Simulation summary

[HISS] Ga_As near the interface of Al2O3-capped, cation-terminated In0.5Ga0.5As(001), in In0.5Ga0.5As, 4.7 Å from Al2O3/In0.5Ga0.5As interface 2, lower cation-terminated In0.5Ga0.5As(001) face, site coordinated by 2 Ga and 2 In (remark: one site in one model; one charge is only metastable; not converged with the cell's size; the same calculation in HSE06 missed its lab check): Fermi level position above the In0.5Ga0.5As VBM where the stable charge state changes between +2 and +1 = -0.14 eV